Simulation summary

Ag$_{2}$CuInS$_{4}$ (100) (I-4), 11.2 Å thick / LDA / E$_{vac}$ − E$_{F}$ 5.5 eV